1. Sc₄InB₂S (P6̄m2): PET-MAD-S 1.6 (machine-learned potential) second-order elastic constant C44 32.55 GPa, Poisson's ratio νH in the Hill approximation 0.320, longitudinal sound velocity vl (polycrystalline) 5.313 km s⁻¹, polycrystalline transverse sound velocity 2.736 km s⁻¹, Debye temperature from elastic constants 345.0 K
2. BaTiAs2O8 (P-3): MACE-MPA-0+D3(BJ) (machine-learned potential) second-order elastic constant C44 23.96 GPa, Poisson's ratio νH in the Hill approximation 0.252, longitudinal sound velocity vl (polycrystalline) 4.019 km s⁻¹, polycrystalline transverse sound velocity 2.315 km s⁻¹, Debye temperature from elastic constants 313.5 K
3. ZrPtZn (P-62m): SevenNet-0 (machine-learned potential) second-order elastic constant C44 23.08 GPa, Poisson's ratio νH in the Hill approximation 0.447, longitudinal sound velocity vl (polycrystalline) 3.795 km s⁻¹, polycrystalline transverse sound velocity 1.174 km s⁻¹, Debye temperature from elastic constants 152.7 K
4. NaBTiO₄ (I4̄): MACE-MPA-0 (machine-learned potential) second-order elastic constant C44 27.63 GPa, Poisson's ratio νH in the Hill approximation 0.246, longitudinal sound velocity vl (polycrystalline) 6.163 km s⁻¹, polycrystalline transverse sound velocity 3.577 km s⁻¹, Debye temperature from elastic constants 500.9 K
5. Al₈Si (I4/mmm): PET-MAD-S 1.6 (machine-learned potential) second-order elastic constant C44 29.37 GPa, Poisson's ratio νH in the Hill approximation 0.375, longitudinal sound velocity vl (polycrystalline) 6.472 km s⁻¹, polycrystalline transverse sound velocity 2.892 km s⁻¹, Debye temperature from elastic constants 388.1 K
6. ScAlGe (P6̄2m): PET-OMat-S (machine-learned potential) second-order elastic constant C44 41.34 GPa, Poisson's ratio νH in the Hill approximation 0.283, longitudinal sound velocity vl (polycrystalline) 5.624 km s⁻¹, polycrystalline transverse sound velocity 3.095 km s⁻¹, Debye temperature from elastic constants 390.1 K
7. ordered Ga₀.₅Al₀.₅P (P3m1): PET-OMAD-S (machine-learned potential) second-order elastic constant C44 35.27 GPa, Poisson's ratio νH in the Hill approximation 0.273, empirically estimated Vickers hardness 6.440 GPa, longitudinal sound velocity vl (polycrystalline) 6.485 km s⁻¹, polycrystalline transverse sound velocity 3.626 km s⁻¹, Debye temperature from elastic constants 440.5 K
8. Cu₃InSnSe₂ (R3̄m): PET-OMat-S (machine-learned potential) second-order elastic constant C44 14.91 GPa, Poisson's ratio νH in the Hill approximation 0.336, longitudinal sound velocity vl (polycrystalline) 3.116 km s⁻¹, polycrystalline transverse sound velocity 1.548 km s⁻¹, Debye temperature from elastic constants 191.8 K